m-phase HfO2(001) contacted on both sides by Ti3AlC(001), C atom (bonded to 6 Ti at 2.02 to 2.16 Å; 4.0 Å from the defect's centre; 2.0 Å into the electrode from the electrode's outer plane) at O on C's site (2.1 Å into the electrode from the electrode's outer plane) in a stack by r2SCAN (remark: one small model of the interface; the stack's own moments are left out) -> Bader charge on C in the ground state -2.31 e
8-formula-unit SrZrO3 perovskite supercell with 6 Ba substituted for Sr, stress-free P21/m structure, one SQS configuration by r²SCAN+rVV10 (remark: not checked against measurements; its symmetry isn't settled) -> maximum displacement d_max of O from its ideal site 0.32 Å
unsupported 6-cation-layer (011) slab cleaved from ferroelectric o-ZrO2 (Pca21), P ∥ c, 3 H2O(ads) per face and 1 H⁺ transferred (+ face → − face) per 38 Å² cell by HSE06 on r²SCAN+rVV10 geometries (remark: not checked against measurements; sensitive to the arrangement of H) -> vacuum level difference between the polar faces (positive minus negative) 0.37 eV
first intermediate in the aqueous cleavage of the Ti-O bond of Ti(OH)3-OSi(OH)3 (a cluster model of a silicate of Ti) by F⁻, 3 further explicit waters, etchant at 1 mol/L, a path on which the metal first binds the new group; at this point: with the bond whole and a new group other than water on the metal by B3LYP-D4/C-PCM -> Ti–O distance to the leaving group 1.856 Å, d(Ti–F) of the new bond 1.843 Å, new bond–leaving group bond angle 109 °
gallium nitride, substitutional Pb impurity at the Ga site, ground-state configuration in each charge state by r2SCAN (remark: not checked against measurements) -> relaxation volume in charge state 0 14.0 Å^3, biaxial strain coefficient of the formation energy, (001) plane, tensile strain positive, charge state q = 0 -249 meV/%, strain coefficient of the formation energy for uniaxial stress along [100], tension positive, charge state q = 0 -84 meV/%
the aqueous cleavage of the Si-N bond of Si(NH2)3-N(SiH3)2 (a cluster model of silicon nitride) by NH2OH (by its O), 3 further explicit waters, etchant at 1 mol/L, associative path by r²SCAN-D4/SMD//B3LYP-D4 (remark: this method missed its lab check) -> G_rel of the reactant complex (RC) at 25 °C, with the infinitely separated reactants set to zero 13.5 kJ/mol, first transition-state free energy referenced to the reactants at infinite separation (silicon–oxygen bond formation, 25 °C) 59.2 kJ/mol, Gibbs free energy at 25 °C of adduct intermediate Int1 referenced to the infinitely separated reactants -2.5 kJ/mol, Gibbs free energy of the second transition state (H transfer) relative to the separated reactants at 25 °C 19.6 kJ/mol, G_rel of intermediate 2 (adduct, 25 °C, reference: reactants at infinite separation) 21.2 kJ/mol, Gibbs energy of the third activated complex (Si-O bond forming) minus the summed Gibbs energies of the individual reactants at 25 °C 55.6 kJ/mol
gas-phase dissociation SeH(vinyl) → SeH + C2H3 by CCSD(T)//ωB97X-D3(BJ) (remark: not checked against measurements) -> bond dissociation energy (BDE) at 0 K 3.07 eV
amorphous In-Zn oxide (In:Zn = 1:3), O atom (bonded to 1 In and 3 Zn at 1.93 to 2.21 Å), defect-free, quenched sample 3 by HSE06 on r²SCAN geometries (remark: such values missed their lab check; a learned potential made the glass) -> ¹⁷O quadrupole coupling constant (C_Q) 2.43 MHz
hydrogen-passivated Si(100)-2×1 surface with a single H on every dimer atom, Cl atom (in AlCl2; bonded to Al; one of 2 alike) of the adsorbed product of the step Si-H* + AlCl3 → Si-AlCl2* + HCl, surface concentration Γ = 0.85 nm⁻² by r²SCAN on r²SCAN+rVV10 geometries (remark: the product may have lower forms) -> Bader charge on Cl in the ground state -0.80 e, final-state partial charge on Cl from Bader analysis, including the charge of the core hole 0.01 e, Bader electrons gained by the adsorbate upon core-hole creation (overestimates the charge transfer) 0.36
TiN(001)/amorphous HfO2/TiN(001), Ti atom (bonded to 4 N at 1.98 to 2.13 Å; 3.5 Å from the defect's centre; in the electrode's outer plane) at Al on N's site (2.6 Å into the amorphous HfO2 from the electrode's outer plane) in a stack by r2SCAN (remark: one small model of the interface; the stack has a lower, rebuilt form; includes a wider rearrangement of the stack; atoms move off their sites) -> Bader charge on Ti in the ground state 1.29 e
loss of one H atom from adsorbed CH3CHCH to the N/Ti-terminated TiN(100) surface, leaving CH3CCH* and H* by r²SCAN+rVV10//rev-vdW-DF2 (remark: the same calculation in rev-vdW-DF2 missed its lab check) -> reaction barrier measured from the adsorbed reactant 1.68 eV
unsupported 6-cation-layer (001) slab cleaved from ferroelectric o-HfO2 (Pca21), polar axis [001], 1 NH3 added to each side of the 26 Å² surface cell, positive and negative refer to the as-cut polarization by r²SCAN+rVV10 (remark: not checked against measurements; the film left that phase as it relaxed, and what it became depends on the search; sensitive to the arrangement of H) -> vacuum level difference between the polar faces (positive minus negative) 0.00 eV
LaAl2Ge2 (space group P-3m1), r2SCAN structure by r²SCAN with spin–orbit coupling + Boltzmann transport with a constant mean free path (remark: the same calculation in r2SCAN missed its lab check; so anisotropic that a polycrystal's value can lie far from the mean) -> n_H(295 K) from the magnitude of the mean Hall coefficient 1.09 ×10²² cm⁻³, Hall mobility at 295 K divided by the mean free path in nm 3.11 cm² V⁻¹ s⁻¹
C54 titanium disilicide, (111)-oriented top face, current direction [1-10], single-crystalline, specularity p = 0, setting with a < b < c by r²SCAN + a Boltzmann size-effect model (remark: not checked against measurements; its bulk resistivity comes from a calculation that missed its lab check) -> thin-film resistivity at 295 K and 5 nm thickness 22.3 μΩ cm, thin-film resistivity at 295 K and 10 nm thickness 16.7 μΩ cm, thin-film resistivity at 295 K and 20 nm thickness 13.7 μΩ cm
polar orthorhombic (Pca21) HfO2 with Ta on 12.5% of the cation sites and N on 6.25% of the anion sites, stress-free, one quasi-random Hf28Ta4O60N4 cell, single domain, axis 1 the long one and 3 along the polarization as counted from fluorite by PBEsol (remark: not checked against measurements) -> stiffness coefficient C11 399 GPa, stiffness coefficient C22 407 GPa, stiffness coefficient C33 406 GPa, stiffness coefficient C23 138 GPa, stiffness coefficient C13 121 GPa, stiffness coefficient C12 152 GPa
rutile germania (space group P4_2/mnm, #136), F in an interstitial position, using elemental reference phases for the atomic chemical potentials by r²SCAN with HSE06 band edges (remark: a lower state may be missing; not checked against measurements) -> defect formation energy with E_F halfway between the VBM and CBM 2.69 eV, ground-state defect charge for E_F − E_V = E_g/2 1 e